First-principles data

| Compound | Case | Method | avg. Bader charge (bonded F neighbors, pre-kick) [e] | avg. Bader charge (bonded Hf neighbors, pre-kick) [e] | avg. Bader charge (bonded O neighbors, pre-kick) [e] |
|---|---|---|---|---|---|
| m-HfO2(-111) bearing 2.3 nm⁻² terminal and 2.3 nm⁻² bridging OH, then with F substituted for OH at 4.6 nm⁻² | recoil ejection of HfF from the surface, kick along the outward normal to the group HfF as a whole with ligands that it shared with its neighbours, which has 5 Hf-O, 1 Hf-F and 1 F-Hf bonds to the surface and whose Hf lies 1.19 Å below the highest atom, 1.31 nm² cell at 0 K | r2SCAN meta-GGA | -0.77 | 2.66 | -1.30 |